Simulation summary

According to PBEsol, TiBi2FeO6 (R3, No. 146) has a compression modulus of 107 GPa.
According to HSE06, ordered Zr0.5Ti0.5PtSi (R3m, No. 160) has a compression modulus of 178 GPa.
At the PBEsol level, KNa4Cl5 (Immm) shows a compression modulus of 24 GPa.
According to PET-OMAD-S+D3(BJ) (machine-learned potential), Zr2N2BrI (Pmm2) has a compression modulus of 49 GPa.
At the r2SCAN+D3(BJ) level, CTe2 (Cmce, No. 64) (pressurized to 4 GPa) shows a compression modulus of 20 GPa.
At the PBEsol level, Ag3Cu3Sn2 (Pmmm, No. 47) shows a compression modulus of 111 GPa.
According to PET-MAD-S 1.6 (machine-learned potential), RbZn2Br5 (C2, No. 5) has a compression modulus of 10 GPa.
At the PBEsol level, Hf4C2TeSe (P-6m2) shows a compression modulus of 164 GPa.